Computed values

isolated neutral Mg–Y atom pair, lowest-energy electronic solution found, head-on encounter, energy as ECM
functional: scalar-relativistic r2SCAN
remark: not checked against measurements
minimum interatomic separation R_min in a collision at 1 eV: 2.326 Å
minimum interatomic separation R_min in a collision at 3 eV: 2.043 Å
minimum interatomic separation R_min in a collision at 10 eV: 1.656 Å
minimum interatomic separation R_min in a collision at 30 eV: 1.328 Å
minimum interatomic separation R_min in a collision at 100 eV: 0.994 Å
minimum interatomic separation R_min in a collision at 300 eV: 0.717 Å

the reaction SiHN(CH3)2* → SiN(CH3)2* + H* on Si-terminated TiSi(210) (axes b < c < a)
functional: harmonic transition-state theory on optB88-vdW//rev-vdW-DF2
remark: the same calculation in rev-vdW-DF2 missed its lab check on barriers
log10 of the forward rate constant in s⁻¹ at 200 °C: 7.8
log10 of the forward rate constant in s⁻¹ at 300 °C: 8.8
log10 of the forward rate constant in s⁻¹ at 400 °C: 9.5
log10 of the reverse reaction rate per site in s⁻¹ at unit coverages and 300 °C: 10.3

amorphous In-Zn oxide (In:Zn = 1:3), In atom (bonded to 6 O; to 5 O without the defect; 2.48 Å from the defect) at interstitial H (charge -1; as a hydroxyl; nearest metals Zn at 2.2 Å, Zn at 2.3 Å, In at 2.5 Å, In at 2.6 Å and In at 2.6 Å)
functional: LAK on r2SCAN geometries
remark: such values missed their lab check, which had only other elements; a learned potential made the glass; it may ionize in a larger cell; metals trap two of the electrons, and in HSE06 such forms are almost never as stable as charge +1; includes a lasting rearrangement of the glass
¹¹⁵In quadrupolar coupling constant C_Q: 263 MHz

bare CoSi2(111), ending in a Si-Co-Si trilayer, Cl atom (bonded to B, and to Si of the surface; one of 3 alike) of intact adsorbed BCl3, coverage 0.91 per nm²
functional: PBEsol ΔSCF on r2SCAN+rVV10 geometries
remark: not checked against measurements; at best metastable, as a reacted form is lower
ΔEB(Cl 2p3/2) relative to B-bonded Cl in BCl3 gas with the surface's pre-adsorption work function added: -2.25 eV

a-InGaZnO (In:Ga:Zn = 3:1:1), O atom (bonded to 2 In, 1 Ga and 1 Zn at 1.85 to 2.23 Å), pristine, quenched model 2
functional: DFT-r2SCAN
remark: such values missed their lab check; a learned potential made the glass
¹⁷O QCC (C_Q): 2.94 MHz
electric-field-gradient (EFG) asymmetry η: 0.78

the gas-phase protolysis Pt(CH3)2(cod) + N2H4 → Pt(NH2NH)(CH3)(cod) + CH4, cod: 1,5-cyclooctadiene
functional: PW6B95-D3(BJ)//ωB97X-D3(BJ)
remark: the same calculation in ωB97M-V missed its lab check on activation energies
298 K activation enthalpy for the singlet channel measured from the separated-reactant asymptote: 149.1 kJ mol⁻¹

C6H12NO4⁻ binding to [Ru(H2O)6]³⁺ in water to give [Ru(C6H12NO4)(H2O)2]²⁺ with release of 4 H2O, ligand, in any protonation state: bicinate
functional: PBE0-D3(BJ)/SMD//B3LYP-D4 with 12 explicit outer waters
remark: the same calculation in ωB97M-V/SMD missed its lab check; the method's mean absolute error on like measurements is 2.2 log units
log10 of the association constant at 25 °C: 19.7

pristine Pt(111), HfCl4 adsorbed on a full inhibitor layer of (dimethylamino)trimethylsilane (bound by SiMe3(NMe2) → SiC5H14N* + ½ H2; 1.8 per nm²), cell footprint 1.67 nm², gas pressure set to 10 Pa
functional: transition-state theory on rev-vdW-DF2//r2SCAN+rVV10
remark: not checked against measurements; it binds more strongly between the inhibitors; rates may be too high at low temperature; with estimated vibrations
log10(equilibrium coverage) of the molecularly adsorbed species at 250 °C, as a fraction of sites and with reactions neglected: -9.6

Al2O3 film on the As-terminated GaAs(001) substrate, mean line of the regular O atoms inside the amorphous Al2O3 in a stack
functional: PBEsol ΔSCF on HSE06 geometries
remark: one small model of the interface
binding energy Eb of oxygen 1s electrons from the top of the GaAs valence band, anchored to one experimental line: 532.48 eV

B1-phase AlN with Zn occupying 6.25% and Mo occupying 2.08% of cation sites, unstressed, disorder represented by a single Al44Zn3MoN48 quasirandom cell
functional: r2SCAN+rVV10
remark: this method missed its lab check
ΔE vs. wurtzite (B4): 312.6 meV per formula unit

TS of the protolysis Rh(CH2CHCH2)(CO)2(g) + HI(g) → RhI(CO)2(g) + CH3CHCH2(g), singlet channel, step 1 out of 2
functional: ωB97X-D3(BJ)
length of the Rh–C bond that is cleaved in the reaction: 2.13 Å
Mayer bond order of the Rh–C bond broken in the reaction: 1.84
length of the H–I bond that is cleaved in the reaction: 1.87 Å
Mayer bond order of the H–I bond broken in the reaction: 0.48
Rh–I distance (bond formed in the reaction): 2.76 Å
Mayer bond order for the rhodium–iodine bond established in the course of the reaction: 0.57

amorphous SiO2 surface bearing 4.1 OH groups per nm², reaction O-H* + Zr(NMe2)4 → O-Zr(NMe2)3* + HNMe2 (with further changes of bonds; Zr(NMe2)4 = tetrakis(dimethylamido)zirconium), A = 1.45 nm² per cell
functional: rev-vdW-DF2//r2SCAN+rVV10
remark: not checked against measurements; one patch of a glass that a learned potential made; other bonds change too; the slab has a lower form
E(adsorbed products) − E(separated reactants): -3.14 eV
reaction energy from the separated reactants to the separated products: -1.97 eV
desorption energy E_des of the gas-phase product: 1.17 eV

aminated monoclinic HfO2(001), with 3.8 bridging NH2 and 3.8 bridging OH per nm², reaction N-H* + HfCl4 → N-HfCl3* + HCl (first ligand exchange), A = 1.06 nm² per surface cell
functional: rev-vdW-DF2//r2SCAN+rVV10
remark: not checked against measurements; other bonds change too
reaction energy from separated reactants to separated products: 0.04 eV
reaction energy excluding product desorption (separated reactants to adsorbed products): -0.22 eV
desorption energy E_des (gaseous product): 0.26 eV

single Ag atom on free-standing graphene with a V4 pore formed by removing a C atom together with its three nearest neighbours, 6 rim atoms each capped by one H
functional: rev-vdW-DF2 on r2SCAN+rVV10 geometries
remark: not checked against measurements
energy barrier for passing through the monolayer from the landing site: 0.98 eV

InGaZnO4 (P2/m), Al on Ga's site next to interstitial O, Ga and Zn ordered in rows, charge +1, spin 1/2, about Cs symmetry, nucleus: O with 1 O at 1.31 Å, 1 Al at 1.95 Å and 1 In at 2.36 Å, part of the defect and with the most spin
functional: PBEsol on HSE06 geometries
isotropic ¹⁷O hyperfine constant A_iso: -16.7 MHz
oxygen-17 anisotropic hyperfine constant b, defined by A∥ = a + 2b: -67.3 MHz
atomic spin population (Voronoi partitioning): 0.399 electrons

4H-SiC, beryllium substituting for carbon (BeC), quasi-cubic C site, spin moment 1 μB in charge state -1 and 0 μB in charge state -2
functional: HISS
remark: the same atoms are lower as another defect; such values missed their lab check
photoluminescence linewidth at 0 K for recombination of a conduction-band electron with the defect in charge state -1: 0.42 eV
emission FWHM at 0 K for hole capture in charge state -2: 0.41 eV